Computed values

Formula & Space group & System & Theory & Remark & ¹¹⁹Sn isotropic hyperfine parameter [MHz] & Anisotropic part (A∥ − a)/2 of the ¹¹⁹Sn hyperfine interaction [MHz] \\
\hline
rutile tin dioxide & P42/mnm & N–N complex (N_O–N_O), charge 0, spin 1, about C2h symmetry, nucleus: Sn with 6 O at 2.06 to 2.07 Å, 3.79 Å from the atom with the most spin, mean of 4 alike & HSE06 & the isotropic part lacks core polarization & 6.51 & -0.57 \\